First-principles data

PBE run on monoclinic Hf2Zr3TiN6 (Cm) finished: N(E) within ~0.4 eV of EF = 0.351 states/eV per atom
LDA run on hexagonal ordered VS1.5Se0.5 (P-6m2), ε_biax = +3% in the (0001) plane finished: N(E) within ~0.4 eV of EF = 0.666 states/eV per atom, spin polarisation in the vicinity of the Fermi level = -11.76 %, maximum local spin moment = 0.621 μB
PBEsol run on trigonal Pb6O (P-31c) finished: N(E) within ~0.4 eV of EF = 0.465 states/eV per atom
GFN1-xTB (tight binding) run on orthorhombic NbWMo2Se8 (Imm2) finished: N(E) within ~0.4 eV of EF = 0.327 states/eV per atom
rev-vdW-DF2 run on trigonal Ga2SbB3As6 (P3m1) finished: N(E) within ~0.4 eV of EF = 0.408 states/eV per atom
PBEsol run on orthorhombic MnCoNi2 (Pmmm), -2.4% [100] uniaxial strain finished: N(E) within ~0.4 eV of EF = 1.294 states/eV per atom, maximum local spin moment = 2.756 μB, strain energy per atom = 6.002 meV per atom, uniaxial tensile stress (negative in compression) = -7.667 GPa
PBEsol run on hexagonal Mo2CoNiP2 (P-62m) finished: N(E) within ~0.4 eV of EF = 0.636 states/eV per atom
PBE run on tetragonal Ti3VO8 (P-4m2), pressurized to 7.5 GPa finished: N(E) within ~0.4 eV of EF = 0.226 states/eV per atom, spin polarisation in the vicinity of the Fermi level = 87.95 %, maximum local spin moment = 0.763 μB
optB88-vdW run on monoclinic ordered Ge0.5Si4.5C2 (Cm), ε_biax = +0.5% in the (100) plane finished: N(E) within ~0.4 eV of EF = 0.077 states/eV per atom
r2SCAN+rVV10 run on orthorhombic NbMo3S8 (Imm2), ε_biax = +1% in the (001) plane (remark: doubtful) finished: N(E) within ~0.4 eV of EF = 0.228 states/eV per atom
PBEsol run on monoclinic Ga6SbPSe4 (C2/m), at the lattice parameters of Ga6SbPTe4 finished: N(E) within ~0.4 eV of EF = 0.342 states/eV per atom
rev-vdW-DF2 run on orthorhombic ordered ZrS1.5Te0.5 (Pmn2_1), ε_biax = -1% in the (010) plane (remark: doubtful) finished: N(E) within ~0.4 eV of EF = 0.381 states/eV per atom
r2SCAN+rVV10 run on orthorhombic SrCu2PbSe4 (Ama2) finished: N(E) within ~0.4 eV of EF = 0.485 states/eV per atom
vdW-DF-cx run on trigonal Sn2Si4C3Ge3 (P3m1) finished: N(E) within ~0.4 eV of EF = 0.262 states/eV per atom
PBE run on monoclinic TaW3GeSi7 (Cm), +1.5% [010] uniaxial strain (remark: doubtful: the average over energy may be far from the value at the Fermi level itself, and can even change the other way) finished: N(E) within ~0.4 eV of EF = 0.219 states/eV per atom
PBE run on monoclinic Hf5ZrN6 (C2/m), ε_biax = -3% in the (001) plane finished: N(E) within ~0.4 eV of EF = 0.281 states/eV per atom